Calculated properties

r2SCAN meta-GGA predicts that Zn at the In position in In2O7Si2 (No. 227) (1 in 8) has a total magnetic moment per cell of 1 Bohr magnetons and a maximum spin magnetic moment on a single atom of 0.099 Bohr magnetons. DFT (PBEsol) predicts that Sn at the Al position (site 1 of 3) in Al2Cu3GaSe6 (No. 5) (1 in 8) (remark: doubtful) has a total magnetic moment per cell of 0.333 Bohr magnetons and a maximum spin magnetic moment on a single atom of 0.050 Bohr magnetons.